Simulation summary

We ran hybrid DFT (HSE06) on FeNbTi₂V₂ in C2/m, no. 12 (-4.5% equibiaxial strain in (100)) and found that its mean density of states in a window of roughly ±0.2 eV centred on E_F is 0.483 states/eV per atom, its ΔE vs. the undeformed cell is 60.71 meV atom⁻¹ and its mean in-plane normal stress in the tension-positive convention is -15.19 GPa.